Calculated properties

At the r²SCAN level, Mg3Co2O7 (P2/c) shows a volume of 9.4 Å³/atom.

According to r2SCAN+rVV10, Ag3CdF6 (P21/c) has a volume of 14.4 Å³/atom.